First-principles data

Compound  Symmetry  Method  Average volume per atom [Å³ per atom]
Ba3Bi4O9  R32  PBEsol  19.1